Crystal & Symmetry & Method & Result \\
\hline
Ga2Rh2RuMn & Cm & DFT (r2SCAN) & average distance between Rh and its 8 nearest neighbours 2.607 Å; average distance between Ru and its 8 nearest neighbours 2.595 Å \\
Sn2RhCo3Sc2 & Fmmm & DFT (r2SCAN) & average distance between Rh and its 8 nearest neighbours 2.722 Å \\